First-principles data

When a surface Zn atom (bonded to 4 O; 1.2 Å below the adsorbate-free surface's top heavy atom) beside intact adsorbed H2S on ZnO(0001) (wurtzite, hydroxylated, 5.6 bridging OH/nm²) (coverage 0.92 per nm²) is calculated with r2SCAN ΔSCF on r2SCAN+rVV10 geometries (remark: its lab check passed, but had no case like this; the slab has an unscreened polarization field; at best metastable, as a reacted form is lower; a bond of the surface opens), the final-state (screening) part of the Zn 2p3/2 shift (relative to the substrate's own line) is 0.23 eV.